Calculated properties

Q: What does HSE06 hybrid DFT give for K2NiF4-type calcium orthosilicate in I4/mmm?
A: The calculated smallest direct band-gap energy Eg,dir is 6.94 eV.

Q: What does r2SCAN meta-GGA give for GaAg2BO4 in P2_1/c?
A: The calculated smallest direct band-gap energy Eg,dir is 1.28 eV.

Q: What does r2SCAN+rVV10 give for GaBa4LiSb4 in I222?
A: The calculated smallest direct band-gap energy Eg,dir is 0.68 eV.

Q: What does HSE06 hybrid DFT give for CaCl2F12 in P-3?
A: The calculated smallest direct band-gap energy Eg,dir is 5.00 eV.

Task: estimate the HSE06 hybrid DFT result for SnS3 in P21/m.
Answer: calculated smallest direct band-gap energy Eg,dir 1.30 eV

Task: estimate the HSE06 hybrid DFT result for MgSO3·5H2O in P1.
Answer: calculated smallest direct band-gap energy Eg,dir 6.49 eV

Q: What does HSE06 hybrid DFT give for VFeMgO4 in Imma?
A: The calculated smallest direct band-gap energy Eg,dir is 1.52 eV, the crystal density is 4.38 g/cc and the energy relative to competing phases is 81 meV/atom.

Task: estimate the r2SCAN meta-GGA result for SrYO4B in Pnma.
Answer: calculated smallest direct band-gap energy Eg,dir 4.80 eV

Task: estimate the r2SCAN+rVV10 result for CuIn3Te5 in C2.
Answer: calculated smallest direct band-gap energy Eg,dir 0.45 eV

Task: estimate the r2SCAN+U result for Fe2OF4 in P2_1/c.
Answer: calculated smallest direct band-gap energy Eg,dir 3.00 eV

Task: estimate the HSE06 hybrid DFT result for chromium monoselenide in I4/mmm.
Answer: calculated smallest direct band-gap energy Eg,dir 2.48 eV, calculated electronic band gap Eg with SOC included 1.06 eV, crystal density 4.27 g/cc and energy relative to competing phases 150 meV/atom
In the lab, CrSe (hexagonal, P63/mmc) shows a density of 6.1 g/cm³ (298 K).

Task: estimate the r2SCAN meta-GGA result for Zn3PtO5 in Pmma.
Answer: calculated smallest direct band-gap energy Eg,dir 1.84 eV

Task: estimate the r2SCAN meta-GGA result for Ca2TiO4 in Pbam.
Answer: calculated smallest direct band-gap energy Eg,dir 3.10 eV

Q: What does HSE06 hybrid DFT give for Ru2Ca2O7 in Fd-3m?
A: The calculated smallest direct band-gap energy Eg,dir is 0.85 eV.

Q: What does r2SCAN meta-GGA give for Al2Ba3N4 in Pnma?
A: The calculated smallest direct band-gap energy Eg,dir is 2.65 eV.

Task: estimate the HSEsol result for RbPaS3 in Pm-3m.
Answer: calculated smallest direct band-gap energy Eg,dir 2.16 eV, calculated electronic band gap Eg with SOC included 1.93 eV, crystal density 4.88 g/cc and energy relative to competing phases 16 meV/atom

Task: estimate the r2SCAN+U result for MnLaF6 in P2_1/m.
Answer: calculated smallest direct band-gap energy Eg,dir 2.29 eV

Q: What does HSE06 hybrid DFT give for GaHgTeI3 in P1?
A: The calculated smallest direct band-gap energy Eg,dir is 2.06 eV and the calculated electronic band gap Eg with SOC included is 1.91 eV.

Task: estimate the HSE06 hybrid DFT result for Mo4MnCoNiB7N7SeS7Br3Cl3 in P3.
Answer: calculated smallest direct band-gap energy Eg,dir 1.82 eV

Q: What does r2SCAN+U give for NiCrO3 in P-1?
A: The calculated smallest direct band-gap energy Eg,dir is 0.81 eV.

Q: What does r2SCAN meta-GGA give for Gd2Sr2O5 in Pbam?
A: The calculated smallest direct band-gap energy Eg,dir is 3.10 eV.

Task: estimate the HSE06 hybrid DFT result for Y3CaNa3Te7 in R3m.
Answer: calculated smallest direct band-gap energy Eg,dir 1.67 eV and calculated electronic band gap Eg with SOC included 0.73 eV

Q: What does r2SCAN+rVV10 give for CuHgPCl in C2/m?
A: The calculated smallest direct band-gap energy Eg,dir is 1.04 eV.

Q: What does r2SCAN meta-GGA give for W2SiO6 in P-1?
A: The calculated smallest direct band-gap energy Eg,dir is 1.28 eV.